- clean Pt(111), reaction Mo(NMe2)4 → Mo(NMe2)3* + NMe2* (Mo(NMe2)4 = tetrakis(dimethylamido)molybdenum), 1.07 nm² cell, gas at 10 Pa: transition-state theory on optB88-vdW//r²SCAN+rVV10 (remark: r2SCAN+rVV10 missed its lab check on sticking probabilities; a higher saddle may lie on the way; crowded by its periodic images; its electronic state is in doubt; other bonds change too; the product can fall back, so it assumes a further step that takes 1 s) log10 of the net turnover frequency in s⁻¹ at 150 °C, neglecting competing reactions -0.4, log10 of the net turnover frequency in s⁻¹ at 250 °C, neglecting competing reactions 0.0, log10 of the net turnover frequency in s⁻¹ at 350 °C, neglecting competing reactions 0.3, log10 of the net turnover frequency in s⁻¹ at 450 °C, neglecting competing reactions 0.6
- α-cristobalite SiO2 (101) with silanol number α_OH = 4.9 nm⁻² (single silanols), O atom (in C7H12NOZr; bonded to H and Zr; accepting an H bond from O, donating an H bond to O) of the adsorbed product of the step O-Zr(C5H5)(NMe2)2* + H2O → O-Zr(C5H5)(NMe2)(OH)* + HNMe2 (earlier: ZrCp(NMe2)3 binds at O-H and loses NMe2 as HNMe2), coverage 0.61 per nm²: r²SCAN ΔSCF on r²SCAN+rVV10 geometries (remark: its lab check passed, but had no case like this; the product may have lower forms) binding energy E_b of the oxygen 1s level with respect to the vacuum level of the surface without adsorbates (calibrated to one measured line) 537.12 eV, O 1s BE shift from the substrate signal -0.85 eV, initial-state part of BE(O 1s) − BE(substrate O 1s) -0.36 eV, O 1s final-state shift vs. the substrate line -0.49 eV
- Al interstitial inside the layer of free-standing monolayer 2H-WSe2: dielectric-dependent range-separated hybrid r²SCAN (remark: the same atoms are lower as another defect; such values missed their lab check) donor level (0/+1) above E_v 0.64 eV, donor level (0/+1) below E_c 1.94 eV, ε(+1/0) − E_vac -5.13 eV, acceptor level (-1/0) above E_v 1.53 eV, acceptor level (-1/0) below E_c 1.04 eV, ε(0/-1) − E_vac -4.23 eV
- aqueous species Ru(NH3)2(H2O)4³⁺, octahedral, doublet: B3LYP-D4/C-PCM with no outer waters bond distance d(O–H) for the H with the most positive atomic charge 0.974 Å, vibrational ZPE 479.2 kJ mol⁻¹, coordination number of ruthenium 6
- bare Mo(110), reaction Hhfac → hfac* + H* (by O-H scission; Hhfac = hexafluoroacetylacetone (enol)), 1.12 nm² cell: r²SCAN+rVV10 d_TS(O–H) of the bond cleaved in the reaction 1.26 Å, lower bound on the imaginary frequency along the reaction coordinate at the transition state 1446 cm⁻¹
- F at the coincidence interface of Ir(111) with N-terminated TiN(111), one solute atom per 1.02 nm², matched at 16:13 surface cells, rotated by 13.9°, TiN strained by 0.8% and 0.8%: RPBE (remark: the same calculation in r2SCAN missed its lab check; an idealized interface, with no sites tried inside the TiN) Δ(2γ_int) per solute atom in the Rice-Wang model, solute on the TiN fracture surface (negative = embrittling) -2.42 eV
- the gas-phase dissociation TiCl3Br → TiCl3 + Br: PBE0-D3(BJ)//ωB97X-D3(BJ) (remark: not checked against measurements) BDE at 0 K 3.14 eV
- gaseous Mo(NH2O)(OH)I2: ωB97X-D3(BJ) permanent electric dipole moment (μ) 4.82 D
- Al (Fm-3m), B step (close-packed, with a triangular microfacet) on the (111) surface, unreconstructed, one layer high, from the vicinal (221) surface with terraces 8.2 Å wide: PBEsol (remark: the same calculation in r2SCAN+rVV10 missed its lab check) step formation energy E_step per unit cell along the step 265 meV, step formation energy β per unit length 93.4 meV/Å
- aqueous-phase conversion of [In(H2O)6]³⁺ to [InI(H2O)5]²⁺ by coordination of I⁻ and loss of H2O: LC-ωPBE-D3(BJ)/SMD//B3LYP-D4 with no outer waters (remark: the same calculation in ωB97M-V/SMD missed its lab check; the method's mean absolute error on like measurements is 8.8 log units) log K for binding at 25 °C 8.7
- gas-phase ion-pair formation e⁻ + AlMe2(iPr) → AlMe2⁺ + iPr⁻ + e⁻: r²SCAN-D4//ωB97X-D3(BJ) (remark: not checked against measurements) 0 K thermochemical threshold energy 9.41 eV
- oxygen vacancy in amorphous indium–zinc oxide (In:Zn atomic ratio 1:1), 162-atom sample no. 7, Fermi level at the conduction band minimum, against ½O2: HSE06 (relaxed in HSE06) (remark: a learned potential made the glass; not checked against measurements) formation energy at the most stable site in charge state +2 1.38 eV, formation energy at the most stable site in charge state 0 2.30 eV
- bcc W(110)/H/bcc W(110) junction with 7 H atoms per nm², listed from the bottom up, close-packed rows parallel: PBEsol (remark: the same calculation in r2SCAN missed its lab check; an idealized interface) W_sep at the weakest cut 6.00 J/m²
- amorphous In-Ga-Zn oxide (In:Ga:Zn = 1:3:6), In atom (neighbours O at 2.07, 2.13, 2.14, 2.16 and 2.18 Å; nearest metal Ga at 3.06 Å; 4.21 Å from the defect) at an O vacancy (charge +1; the missing O was bonded to 1 Ga and 3 Zn; nearest metals Zn at 1.8 Å, Zn at 2.1 Å, Zn at 2.3 Å, Ga at 2.7 Å and Zn at 2.9 Å): LAK on r²SCAN geometries (remark: not checked against measurements; a learned potential made the glass; the isotropic part lacks core polarization; this form is never the stable one in HSE06) Fermi contact term for ¹¹⁵In 22.3 MHz, weakest principal hyperfine coupling to the indium-115 nucleus 21.5 MHz, ¹¹⁵In A-tensor principal value (middle by absolute value) 21.8 MHz, ¹¹⁵In A-tensor principal value (largest by absolute value) 23.6 MHz
- amorphous indium gallium oxide with an atomic In:Ga ratio of 1:5, Ga atom (neighbours O at 1.83, 1.84 and 1.93 Å; H at 1.63 Å; nearest metal In at 2.93 Å; 1.63 Å from the defect) at an O vacancy holding one H (charge 0; as H on metal; the missing O was bonded to 1 In and 2 Ga; nearest metals In at 1.9 Å, Ga at 2.0 Å, Ga at 2.3 Å, Ga at 3.2 Å and Ga at 3.6 Å): r²SCAN (remark: not checked against measurements; a learned potential made the glass; this method's Ga and In couplings were 30 to 70% too small in two measured radicals; the isotropic part lacks core polarization; this form is never the stable one in HSE06) isotropic ⁶⁹Ga hyperfine interaction A_iso 467 MHz, ⁶⁹Ga principal hyperfine coupling (smallest in magnitude) 440 MHz, gallium-69 principal hyperfine parameter A of intermediate magnitude 441 MHz, ⁶⁹Ga hyperfine tensor eigenvalue of greatest magnitude 521 MHz
- amorphous indium gallium zinc oxide with an atomic ratio of In:Ga:Zn = 10:1:1, O atom (bonded to 3 In and 1 Zn; 3.52 Å from the defect) at an O vacancy (charge +2; the missing O was bonded to 4 In; nearest metals In at 2.3 Å, In at 2.4 Å, In at 2.4 Å, In at 2.8 Å and In at 3.4 Å): r²SCAN (remark: such values missed their lab check; a learned potential made the glass) ¹⁷O NMR quadrupolar coupling parameter C_Q 2.89 MHz, EFG asymmetry parameter η 0.61